Simulation summary

Within LDA, Cd3HgS3Te (space group No. 25) is found to have a calculated minimum direct energy gap of 0.146 eV.
Within HSE06, Pd3InC (space group Pm-3m) is found to have a calculated band gap of 0.0 eV.